According to DFT-PBEsol, the (1-12) surface of Zr7N8 (P-1) has a γ<sub>surf</sub> of 1.47 J/m². At the DFT-r2SCAN level, a LiIrO<sub>3</sub>(010) slab (Cmcm, No. 63) shows a work function of 4.17 eV. At the an optimally tuned hybrid (PBE-based, with a spin-orbit correction) level, Sb<sub>2</sub>Se<sub>2</sub>S (Pnma, No. 62) shows a calculated E<sub>g</sub>,dir − E<sub>g</sub>,fund (OT hybrid functional) of 0.12 eV. According to DFT-r2SCAN, Y3Au4Al7 (Immm) has a calculated band gap E<sub>g</sub> of 0.00 eV. At the DFT-r2SCAN level, a neutral O-site vacancy (V<sub>O</sub>) in Dy<sub>4</sub>Ti<sub>3</sub>SnO<sub>14</sub> (R-3m, No. 166) (remark: 4f moments left out) shows a net magnetic moment of the vacancy supercell relative to the pristine supercell of 0.00 μ_B. According to DFT-HSE06, Ruddlesden–Popper SrNd<sub>2</sub>Al<sub>2</sub>O<sub>7</sub> has a V/N of 11.6 Å³/atom. At the HSEsol level, LiPb<sub>11</sub>Sn<sub>4</sub>Te<sub>16</sub> (Cm, No. 8) (spin-paired calculation) shows a calculated band gap E<sub>g</sub> of 0.00 eV. According to r2SCAN+rVV10, HgIn2Te4 (I-42m) has a magnetic moment per atom of 0.00 μ_B/atom. According to a fit to the RPA's screening (on r2SCAN's bands), trechmannite (AgAsS<sub>2</sub>) has a screening wave vector of 1.27 Å⁻¹. At the DFT-r2SCAN level, Fe<sub>3</sub>CoAl<sub>4</sub> (P4/mmm, No. 123) shows a V/N of 12.2 Å³/atom. At the DFT-PBEsol level, a hexagonal Ni<sub>3</sub>Sn(10-10) slab (spin-paired calculation) shows a work function of 4.52 eV. According to a search for surface states (r2SCAN), Mg6TiO8 (Fm-3m) (face: (1 0 0), atoms: as cut) has a calculated total extent of surface states into the band gap of 0.75 eV, a calculated band gap narrowing due to occupied surface states of 0.69 eV and a calculated in-gap extent of unoccupied surface states below the bulk CBM of 0.06 eV. At the r2SCAN+U level, Rb<sub>2</sub>ZrV<sub>2</sub>O<sub>8</sub> (P-3, No. 147) shows an enthalpy of formation of -2.74 eV atom⁻¹. According to DFT-r2SCAN, V<sub>6</sub>CoSi (Pm-3, No. 200) has a bulk modulus B<sub>0</sub> of 205 GPa. At the DFT-r2SCAN level, BaRh<sub>3</sub>Si<sub>2</sub> (Imma, No. 74) shows an average formation energy E<sub>f</sub> for a vacancy set of 1.44 eV. At the DFT-HSE06 level, Sc2TiO5 (Cmcm) shows a calculated direct gap E<sub>g</sub>^dir of 5.02 eV. According to DFT-r2SCAN, Ir<sub>6</sub>Zn<sub>5</sub>Si (Immm, No. 71) has a magnetic moment per atom of 0.00 μ_B/atom. At the HSE06+D3 level, KLaTe<sub>2</sub> (R-3m, No. 166) shows an enthalpy of formation of -1.70 eV atom⁻¹. At the r2SCAN+U level, Li<sub>3</sub>Fe<sub>2</sub>F<sub>7</sub> (C2/c, No. 15) shows a V/N of 10.8 Å³/atom. At the r2SCAN, against HSE06's band edges level, N replacing O (N<sub>O</sub>) in 9R perovskite BaSiO<sub>3</sub> shows a donor level below the CBM of 4.20 eV, a depth of the deepest nitrogen defect level of 1.77 eV and an acceptor level above the VBM of 1.77 eV. At the DFT-PBEsol level, N at infinite dilution in Hf<sub>5</sub>Al<sub>2</sub>C<sub>3</sub> (R-3m, No. 166) shows a solution energy of N on the C site of -3.89 eV, an enthalpy of solution of N substituting for C at the solubility limit of -0.15 eV and a N_C defect relaxation volume ΔV<sub>rel</sub> of -2.6 Å^3. At the DFT-PBEsol level, NdAuIn (P-62m) shows an average formation energy E<sub>f</sub> for a vacancy set of 1.42 eV. According to r2SCAN+rVV10, NiSc<sub>7</sub>Br<sub>12</sub> (R-3, No. 148) has an enthalpy of formation of -1.70 eV atom⁻¹. At the DFT-r2SCAN level, RbHf2(AsO4)3 (R-3c) shows a magnetic moment per atom of 0.00 μ_B/atom.